DFT results

Compound, System, Functional, Remark, "log₁₀ of uptake rate on Mo(110) over hydroxylated Si3N4 (lower limit, 250 °C)", Upper bound on log10 of the Mo(110):hydroxylated Si3N4 uptake-rate ratio at 250 °C
"bare Mo(110) vs. β-Si3N4(0001) (6.0 nm⁻² OH, 6.0 nm⁻² NH)", "initial uptake of MoCl5 after the inhibitor aniline (100 Pa; a layer with a one-molecule gap in each cell wherever it stays), precursor at 10 Pa", transition-state theory on optB88-vdW//r2SCAN+rVV10 (no better than guessing on published processes), "r2SCAN+rVV10 missed its lab check on sticking probabilities; first steps on ideal surfaces, not a film's selectivity; the limits are for a further step that takes 1 s or no time; the slab has a lower form; this approach missed its lab check on selectivity; uptake on Mo(110) may be too high; uptake on hydroxylated Si3N4 may be too high", 0.0, 4.1